Calculated properties

methylated amorphous SiO2 as a model for SiOCH, with 2.8 Si–CH3 nm⁻² and 1.4 OH nm⁻², Si2Cl6 adsorbed, 1.45 nm² cell | r2SCAN+rVV10 (remark: one patch of a glass that a learned potential made; the slab may have a lower form) | closest approach of the molecule's Cl to any surface H atom: 2.60 angstrom | adsorbate net charge from Bader analysis: 0.02 e
OH-terminated amorphous Al2O3 (7.2 OH nm⁻²), MoCl5 adsorbed on a full inhibitor layer of dichlorodimethylsilane (bound by SiMe2Cl2 + H* → SiC2H6Cl* + HCl; 3.6 per nm²), less one molecule per cell,, 1.11 nm² cell | r2SCAN+rVV10 (remark: one patch of a glass that a learned potential made; the slab has a lower form) | closest approach of the molecule's Cl to any surface H atom: 2.34 angstrom | h(Mo) of the precursor above the uppermost heavy atom of the unperturbed layer: 0.3 angstrom | adsorbate net charge from Bader analysis: -0.01 e
amorphous HfO2 with 6.7 OH per nm², HfCl4 adsorbed on a full inhibitor layer of benzenethiol (bound by PhSH + OH* → C6H5S* + H2O; 4.2 per nm²), 1.19 nm² cell | r2SCAN+rVV10 (remark: one patch of a glass that a learned potential made) | closest approach of the molecule's Cl to any surface H atom: 2.53 angstrom | shortest distance from the molecule's Hf to an inhibitor's S: 2.59 angstrom | h(Hf) of the precursor above the uppermost heavy atom of the unperturbed layer: -0.7 angstrom | adsorbate net charge from Bader analysis: -0.17 e
amorphous Si3N4 with 4.3×10¹⁴ cm⁻² NH2 and 4.3×10¹⁴ cm⁻² NH, HfCl4 adsorbed on a full inhibitor layer of butanoic acid (bound by nPrCOOH + NH2* → C4H7O2* + NH3; 4.3 per nm²), 1.16 nm² cell | r2SCAN+rVV10 (remark: one patch of a glass that a learned potential made; the slab has a lower form) | closest approach of the molecule's Cl to any surface H atom: 2.43 angstrom | closest approach of the molecule's Hf to any surface N atom: 2.40 angstrom | shortest distance from the molecule's Hf to an inhibitor's O: 2.19 angstrom | h(Hf) of the precursor above the uppermost heavy atom of the unperturbed layer: -2.8 angstrom | adsorbate net charge from Bader analysis: -0.09 e